Simulation summary

[Boltzmann equation in the hybrid HSE06, with Bi's mass set to 73] Bi3ScMo2O12 in C2/c, temperature: 300, grain: 20, mass of: Bi, mass: 73.0: HSE06 Boltzmann-transport mean phonon thermal conductivity at 300 K with mass substitution on one element = 1.58 W m⁻¹ K⁻¹, maximum directional κ_lat at T = 300 K from the phonon BTE with HSE06 force constants and an artificial mass for one element = 2.20 W m⁻¹ K⁻¹, smallest principal value of the HSE06 BTE lattice thermal conductivity tensor at 300 K with the mass of one element artificially altered = 1.11 W m⁻¹ K⁻¹, κph along the most conductive direction divided by κph along the least conductive at 300 K (Peierls–Boltzmann equation, HSE06, one element's mass artificially changed) = 1.98, HSE06-BTE mean phonon thermal conductivity κph at 300 K with no isotope disorder and the mass of one element substituted = 1.58 W m⁻¹ K⁻¹, mean relative phonon linewidth at 300 K (BTE, HSE06, one element's mass changed) = 3.65 %
[DD-r2SCANH with spin-orbit coupling] Cu2MgSiSe3S in Cm: computed Eg = 2.47 eV
[r2SCAN+rVV10] Sr4Al6O12Se in I-43m: ΔHf = -3.26 eV atom⁻¹
[r2SCAN+rVV10] La4Al3O10 in I4/mmm: D_calc = 6.73 g/cm^3, signed distance to the hull of all other phases (positive above) = 41 meV/atom, E_coh per atom = 6.93 eV atom⁻¹, DOS at the Fermi level = 0.14 per eV per atom